Computed values

* β-Si$_3$N$_4$(0001) slab with 6.0 NH$_2$ and 6.0 NH surface sites per nm², reaction Al-N-H* + SiH2I2 → Al-N-SiH2I* + HI (next cycle's ligand exchange; following N-H* + AlMe3 → N-AlMe2* + CH4 and then N-AlMe2* + NH3 → N-AlMe(NH2)* + CH4 and then N-AlMe(NH2)* + NH3 → N-Al(NH2)2* + CH4; the grafted Al is bonded to one N and two NH2 of the surface), in-plane supercell area of 1.50 nm²: rev-vdW-DF2//r2SCAN+rVV10 (remark: r2SCAN+rVV10 missed its lab check on barriers; a barrierless path may exist; a higher saddle may lie on the way; the saddle covers only a later part of the step) E$_{act}$ (adsorbed reactants → TS) 0.68 eV, relative energy of the TS (separated reactants = 0) -0.90 eV, largest energy rise from any state to any later state along the reaction coordinate, including product desorption 1.36 eV
* otherwise H-terminated InN(0001)-(2×2) with N adatoms, reaction CH3* + H* → CH4(g) (recombinative desorption) at an adatom and the nearest rest atom (N-CH3 and In-H), A = 1.30 nm² per surface cell: r2SCAN+rVV10 (remark: this method missed its lab check on barriers; a lower path may exist) activation energy 3.91 eV, energy barrier of the reverse surface reaction, from adsorbed products 2.66 eV
* Si(110), with one H on each top Si atom, etch step (*Si)(*SiH)2Si(OH) + HF(g) → (*SiH)2SiF(OH) + *SiH (HF breaking the Si-Si back bond), 1.25 nm² cell: RPBE//r2SCAN+rVV10 (remark: r2SCAN+rVV10 missed its lab check on barriers) E$_{act}$ (adsorbed reactants → TS) 2.03 eV, relative TS energy (separated reactants = 0) 1.80 eV, reverse barrier 2.45 eV
* iodine-passivated Ge(100)-2×1 surface with one iodine atom on each dimer atom, etch step (*Ge)2(*GeI)GeI + H2O(g) → (*Ge)2(*GeI)Ge(OH) + HI(g) (H2O replacing I), simulation cell of 1.28 nm²: r2SCAN+rVV10 (remark: this method missed its lab check on barriers) E$_{act}$ (adsorbed reactants → TS) 1.10 eV, relative TS energy (separated reactants = 0) 0.78 eV, backward activation energy E$_a$,b (adsorbed products as reference) 0.46 eV, overall activation barrier including desorption (largest uphill energy difference from any state to a later one) 1.10 eV
* otherwise H-covered AlN(0001)-2×2 with N adatoms, reaction OH* + H* → H2O(g) (recombinative desorption) at an adatom and the nearest rest atom (N-H and Al-OH), 1.00 nm² cell: ωB97M-V//r2SCAN+rVV10 (remark: r2SCAN+rVV10 missed its lab check on barriers; the saddle may be that of another motion) activation energy 2.91 eV
* fluorine-covered α-cristobalite SiO$_2$(101) at 4.9 F atoms/nm², etch step (*O)3SiF + HF(g) + NH3(g) → (*O)2SiF2 + *OH + NH3(g) (HF breaking the Si-O back bond, with NH3 as the proton's relay), simulation cell of 1.63 nm²: r2SCAN+rVV10 (remark: this method missed its lab check on barriers; a higher saddle may lie on the way; the saddle covers only a later part of the step) E$_{act}$ (adsorbed reactants → TS) 0.71 eV, relative TS energy (separated reactants = 0) -0.45 eV, overall activation barrier including desorption (largest uphill energy difference from any state to a later one) 0.76 eV
* bare Pt(111), reaction H2O → OH* + H* (dissociative adsorption), 1.07 nm² cell: r2SCAN+rVV10 (remark: this method missed its lab check on barriers; its electronic state is in doubt) barrier height referenced to the adsorbed state 0.92 eV, saddle-point energy relative to the separated reactants 0.41 eV, reverse barrier 0.24 eV, overall energy barrier (largest rise from any state to a later one) 0.92 eV
* fluorinated monoclinic HfO$_2$($\bar{1}$11) surface at a F coverage of 18.3 nm⁻², ligand transfer F* + AlCl2(CH3) → Cl* + AlFCl(CH3), which hands Cl to a top Hf atom (originally bonded to 5 F and 3 O), surface area of 1.31 nm² per cell: r2SCAN+rVV10 (remark: this method missed its lab check on barriers; a higher saddle may lie on the way; a lower path may exist; other bonds change too; the barrier may be largely the molecule's release from another site; the starting site has a lower form; the surface is metastable, as it has a lower form) E(TS) − E(adsorbed state) 1.49 eV, transition-state energy vs. reactants at infinite separation 0.07 eV, barrier for the reverse step, starting from an intermediate 0.18 eV